Simulation summary

compound & symmetry & system & functional & remark & result \\
\hline
an O vacancy near the interface of amorphous HfO2 on amorphous InGa3Zn2O8 & - & 1.7 Å into the amorphous InGa3Zn2O8 from interface 2, total charge +1, reaction: H in the O vacancy → the vacancy + H on a nearby anion & r2SCAN + transition-state theory with a kT/h prefactor & one path at one site in one model; not checked against measurements & log₁₀ of the forward reaction rate (s⁻¹) including zero-point energy at 125 °C -4.5; log₁₀ of the forward reaction rate (s⁻¹) including zero-point energy at 400 °C 2.9; log10 of the ZPE-corrected reverse rate constant in s⁻¹ at 125 °C -4.9; log10 of the ZPE-corrected reverse rate constant in s⁻¹ at 400 °C 2.6 \\
gas-phase reaction AuCl(PMe3) → AuCl + PMe3 & - & - & CCSD(T)//PBE0-D3(BJ) & - & bond-breaking enthalpy at 298 K 294.6 kJ mol⁻¹ \\
CaZn2Al2 & I4/mmm & - & r2SCAN+SOC & not checked against measurements & resistivity–mean free path product for transport along a, constant-λ approximation 11.4 ×10⁻¹⁶ Ω m²; resistivity–mean free path product for transport along c, constant-λ approximation 12.7 ×10⁻¹⁶ Ω m²; direction-averaged ρ₀λ product (constant mean free path approximation) 11.8 ×10⁻¹⁶ Ω m² \\
amorphous Al2O3 with 7.2 OH groups/nm² & - & F atom (in F2S; bonded to S; one of 2 alike) of reacted SF4 (split into F2OS (with O from the slab, with no bond to the surface), HF (with H from the slab, with no bond to the surface) and F (on Al)), coverage 0.90 per nm² & HSE06 ΔSCF on r2SCAN+rVV10 geometries & not checked against measurements; one small patch, and a learned potential made the glass; the surface is metastable, as it has a lower form; other products may be lower & F 1s binding energy shift relative to the average over inequivalent F atoms bonded to S in gas-phase SF4 -1.82 eV \\
magnesium oxide & - & P interstitial, with the pure elements as reservoirs & r2SCAN with HSE06 band edges & a lower state may be missing; an unsure finite-size correction; not checked against measurements & energy of defect formation with the Fermi level at the gap centre 9.00 eV; preferred defect charge q with the electron chemical potential at mid-gap 3 e \\
amorphous InGaZnO4 of low density (5.53 g/cm³) & - & O atom (bonded to 3 In; 3.72 Å from the defect) at interstitial H (charge -1; as a hydroxyl; nearest metals Zn at 2.4 Å, Zn at 2.4 Å, Ga at 2.5 Å, In at 2.9 Å and Ga at 2.9 Å) & HSE06 on r2SCAN geometries & such values missed their lab check; a learned potential made the glass; metals trap two of the electrons, and in HSE06 such forms are almost never as stable as charge +1; includes a lasting rearrangement of the glass & electric quadrupole coupling constant C_Q of the O-17 nucleus 3.31 MHz \\
tricarbonyl(1,3-cyclohexadiene)ruthenium adsorbed on bare RuAl(110) & - & coverage 1.00 per nm², intact & r2SCAN+rVV10 & this method missed its lab check & adsorption energy, defined as E(adsorbate/surface) − E(surface) − E(free adsorbate) -4.47 eV \\
gaseous Ni(OMe)⁺ & - & triplet, cation of: methoxonickel & r2SCAN-D4//ωB97X-D3(BJ) & the singlet is spin-contaminated, so the true gap is probably about twice this & ΔE_elec(singlet − triplet) 0.46 eV \\